{"compound": "decomposition of Si3H8* to SiH3SiHSiH3* + H* over Ni/Si-terminated NiSi(111) in the presence of coadsorbed CO (8.6 nm⁻²)", "system": "1.16 nm² of surface per periodic cell", "method": "harmonic transition-state theory on r2SCAN+rVV10//rev-vdW-DF2", "remark": "the same calculation in rev-vdW-DF2 missed its lab check on clean surfaces' barriers; the barrier may be too high, as the path starts above the reactants' lowest state; the surface itself rearranges; the layer rearranges into a higher form than its reference, and a lower one may exist", "log10(reaction probability per collision from the gas) at 300 °C, site blocking by the layer ignored": -17.5}
{"compound": "HCOOH/chlorinated m-HfO2(-111) with 2.3 terminal + 6.9 bridging Cl nm⁻²", "system": "0.76 intact molecules per nm²", "method": "ωB97M-V//r2SCAN+rVV10", "remark": "not checked against measurements", "ΔE_ads (negative means binding) [eV]": -0.50}
{"compound": "α-cristobalite SiO2(101) surface with 4.9 single silanol groups per nm²", "system": "C atom (in C8H23HfN4; bonded to 3 H and N; C-N 1.47 Å; one of 2 alike) of the adsorbed product of the step O-Hf(NEtMe)3* + Me2NNH2 → O-Hf(NEtMe)2(NHNMe2)* + HNEtMe (earlier: Hf(NEtMe)4 binds at O-H and loses NEtMe as HNEtMe), adsorption density 0.61 nm⁻²", "method": "HSE06 ΔSCF on r2SCAN+rVV10 geometries", "remark": "not checked against measurements; the product may have lower forms", "core-level C 1s binding-energy shift (relative to C bonded to 3 H and N in gaseous Me2NNH2, a mean over 2 such atoms) [eV]": -0.14}
{"compound": "reaction NH3* → NH2* + H* on Ir(111) precovered with 1.9 hfac per nm²", "system": "1.61 nm² cell, hfac: hexafluoroacetylacetonate", "method": "optB88-vdW//rev-vdW-DF2", "remark": "the same calculation in rev-vdW-DF2 missed its lab check on clean surfaces' barriers; the layer rearranges into a higher form than its reference, and a lower one may exist", "reverse activation energy relative to the separately adsorbed products [eV]": 1.08}
{"compound": "otherwise hydrogen-covered silicon (110) face", "system": "gain peak (mostly the Si-H stretch of SiH bonded to three Si) in the infrared difference spectrum (after less before, reacting groups only, field normal to the surface, 20 cm-1 line width) of the step BCl3(g) → BCl2* + Cl* (at two bonded surface atoms (bare Si and bare Si)), cell covering 1.3 square nanometres", "method": "r2SCAN+rVV10", "remark": "the product may have lower forms", "harmonic frequency ω [cm⁻¹]": 2179}
{"compound": "(10-10)-oriented AlN whose outermost Al atoms each carry one NH2 and whose outermost N atoms each carry one H", "system": "surface N atom (bonded to 2 H and Al, and to Mg of the adsorbate; donating an H bond to N; level with the adsorbate-free surface's top heavy atom) beside the adsorbed product of the step N-H* + MgCp2 → N-Mg(C5H5)* + CpH, adsorption density 1.08 nm⁻²", "method": "r2SCAN ΔSCF on r2SCAN+rVV10 geometries", "remark": "its lab check passed, but had no case like this; the product may have lower forms", "BE(N 1s) relative to E_vac of the surface prior to adsorption (single-line experimental calibration) [eV]": 402.42, "ΔEB(N 1s) relative to the substrate line [eV]": 1.55, "initial-state term of ΔEB(N 1s) relative to the substrate line [eV]": 0.50, "screening component of the substrate-referenced nitrogen 1s binding-energy shift [eV]": 1.05}
{"compound": "polar orthorhombic (Pca21) HfO2 with Gd on 6.25% of the cation sites and compensating vacancies on 1.56% of the O sites", "system": "(111) film at +1% biaxial strain, one quasi-random Hf30Gd2O63 cell, uniform polarization reversal with the polar and spacer layers swapping roles", "method": "r2SCAN+rVV10", "remark": "not checked against measurements; another path to the same state is lower", "ferroelectric switching barrier [meV per formula unit]": 85.5}
{"compound": "TiSi2", "space_group": "Fddd", "system": "free-standing 1.24 nm thick (010) film, a the smallest lattice constant and c the largest, thickness 18 atomic layers, Si outermost on each face with the cut 0.72 Å above the next Ti layer, ordered one-sided adsorption of 4.9 O atoms per square nanometer on top, conduction parallel to [10-1] at 300 K", "method": "r2SCAN meta-GGA", "remark": "not checked against measurements", "width-normalized ballistic conductance at ΔEF = -0.2 eV [G₀/nm]": 6.94, "width-normalized ballistic conductance at ΔEF = -0.1 eV [G₀/nm]": 7.22, "width-normalized ballistic conductance at ΔEF = +0.1 eV [G₀/nm]": 6.14, "width-normalized ballistic conductance at ΔEF = +0.2 eV [G₀/nm]": 5.73}